Q: What does r²SCAN give for MoAl5 [P6322]?
A: The average DOS within approximately ±0.4 eV of the Fermi level is 0.175 states/eV per atom.

Q: What does DFT-LDA give for EuRu4P12 [Im-3] (remark: doubtful)?
A: The average DOS within approximately ±0.4 eV of the Fermi level is 0.359 states/eV per atom and the spin polarization P close to the Fermi level is 46.51 %.